DFT results

## wurtzite AlN (P63mc), C on N's site next to Ca on Al's site, charge -1, spin 1/2, about C3v symmetry
hybrid DFT (HSE06) results
net spin on all the Al atoms: 0.05 electrons
net spin on all the C atoms: 0.71 electrons
net spin on all the Ca atoms: 0.09 electrons
net spin on all the N atoms: 0.15 electrons

## α-Al2O3 (R-3c), C on Al's site next to Ga on Al's site, charge +3, spin 1, about C1 symmetry
PBEsol on HSE06 geometries results
net spin on all the Al atoms: -0.02 electrons
net spin on all the C atoms: 0.00 electrons
net spin on all the Ga atoms: 0.00 electrons
net spin on all the O atoms: 2.02 electrons